[HSE06] TiRhCu2Ni2 [Imm2], superlattice, 1/1 stacking: GH = 75.06 GPa, polycrystalline Young's modulus (Hill) = 198.9 GPa, largest normal-mode wavenumber at the simulation cell's Brillouin-zone center = 414.6 cm⁻¹, Poisson's ratio (Voigt–Reuss–Hill average) = 0.325, longitudinal acoustic velocity (polycrystalline average) = 5.679 km s⁻¹, polycrystalline transverse sound velocity = 2.893 km s⁻¹